Simulation summary

Compound; Space group; Theory; Surface formation energy [J/m^2]
BaLaNO5Ti2(201) surface; Pmc21; r2SCAN; 1.14